Simulation summary

TbCuW2O8 (P-1) by r2SCAN -> ΔH$_f$ -2.47 eV/atom
cubic GdPd (Pm-3m, cubic) by r2SCAN -> modulus of elasticity in shear 29 GPa, elastic modulus 79 GPa